Calculated properties

An In atom (bonded to 5 O and 1 H; to 6 O without the defect; 1.98 Å from the defect) at an O vacancy holding one H (charge -1; as H on metal; the missing O was bonded to 2 In, 1 Ga and 1 Zn; nearest metals In at 2.1 Å, Ga at 2.1 Å, Zn at 2.2 Å, In at 2.3 Å and Zn at 3.3 Å) in non-crystalline InGaZnO4 was studied in HSE06 on r²SCAN geometries (remark: such values missed their lab check, which had only other elements; a learned potential made the glass; it may ionize in a larger cell; metals trap two of the electrons, and in HSE06 such forms are almost never as stable as charge +1), where its ¹¹⁵In nuclear quadrupole coupling constant (C_Q) equals 146 MHz.
Within HSE06 on r²SCAN geometries, an In atom (bonded to 5 O; 3.62 Å from the defect) at interstitial H (charge +1; as a hydroxyl; nearest metals Zn at 2.3 Å, Ga at 2.4 Å, Ga at 2.7 Å, Zn at 2.9 Å and Zn at 3.1 Å) in amorphous mixed oxide of indium, gallium and zinc in the atomic proportions 1:1:2 (remark: such values missed their lab check, which had only other elements; a learned potential made the glass; includes a lasting rearrangement of the glass; the sign means little, as η is near 1) is found to have a ¹¹⁵In nuclear quadrupole coupling constant (C_Q) of 287 MHz.
Within r2SCAN, an In atom (bonded to 5 O; 2.57 Å from the defect) at interstitial H (charge -1; as a hydroxyl; nearest metals Ga at 2.5 Å, In at 2.6 Å, Ga at 2.8 Å, In at 3.2 Å and In at 3.3 Å) in amorphous indium gallium oxide with an atomic In:Ga ratio of 1:1 (remark: such values missed their lab check, which had only other elements; a learned potential made the glass; metals trap two of the electrons, and in HSE06 such forms are almost never as stable as charge +1) is found to have a ¹¹⁵In nuclear quadrupole coupling constant (C_Q) of -145 MHz and a quadrupole asymmetry parameter η of 0.58.
An In atom (neighbours O at 2.03, 2.05, 2.15, 2.20 and 2.22 Å; nearest metal In at 3.12 Å; 2.31 Å from the defect) at an O vacancy (charge +2; the missing O was bonded to 4 In; nearest metals In at 1.9 Å, In at 2.3 Å, In at 2.6 Å, In at 2.8 Å and In at 3.0 Å) in non-crystalline In2O3 was studied in r2SCAN (remark: such values missed their lab check, which had only other elements; a learned potential made the glass), where its ¹¹⁵In nuclear quadrupole coupling constant (C_Q) equals 234 MHz and its quadrupole asymmetry parameter η equals 0.86.
Within r2SCAN, an In atom (bonded to 6 O; 3.94 Å from the defect) at an O vacancy holding one H (charge +1; as H on metal; the missing O was bonded to 2 Ga and 1 Zn; nearest metals Ga at 1.8 Å, Zn at 2.1 Å, Ga at 2.3 Å, Zn at 2.9 Å and In at 3.2 Å) in amorphous mixed oxide of indium, gallium and zinc in the atomic proportions 2:1:2 (remark: such values missed their lab check, which had only other elements; a learned potential made the glass; the sign means little, as η is near 1) is found to have a ¹¹⁵In nuclear quadrupole coupling constant (C_Q) of -202 MHz and a quadrupole asymmetry parameter η of 0.90.
An In atom (bonded to 5 O; to 6 O without the defect; 2.41 Å from the defect) at an O vacancy holding two H (charge +2; as one H on metal and a hydroxyl; the missing O was bonded to 3 In and 1 Zn; nearest metals Zn at 1.9 Å, In at 2.1 Å, In at 2.2 Å, In at 2.4 Å and In at 3.6 Å) in amorphous In-Ga-Zn oxide (In:Ga:Zn = 4:1:1) was studied in HSE06 on r²SCAN geometries (remark: such values missed their lab check, which had only other elements; a learned potential made the glass; the sign means little, as η is near 1), where its ¹¹⁵In nuclear quadrupole coupling constant (C_Q) equals -203 MHz.
An In atom (bonded to 5 O; to 4 O without the defect; 3.88 Å from the defect) at interstitial H (charge -1; as H on metal; nearest metals In at 1.8 Å, Zn at 1.9 Å, Zn at 1.9 Å, Zn at 2.3 Å and Ga at 3.2 Å) in amorphous mixed oxide of indium, gallium and zinc in the atomic proportions 2:1:1 was studied in r2SCAN (remark: such values missed their lab check, which had only other elements; a learned potential made the glass; usually not the lowest form at this charge), where its ¹¹⁵In nuclear quadrupole coupling constant (C_Q) equals 257 MHz and its quadrupole asymmetry parameter η equals 0.43.
An In atom (bonded to 5 O; to 6 O without the defect; 3.89 Å from the defect) at an O vacancy holding one H (charge +1; as H on metal; the missing O was bonded to 4 In; nearest metals In at 2.1 Å, In at 2.2 Å, In at 2.6 Å, In at 3.0 Å and In at 3.5 Å) in amorphous indium zinc oxide with an atomic In:Zn ratio of 2:1 was studied in LAK on r²SCAN geometries (remark: such values missed their lab check, which had only other elements; a learned potential made the glass), where its ¹¹⁵In nuclear quadrupole coupling constant (C_Q) equals 208 MHz.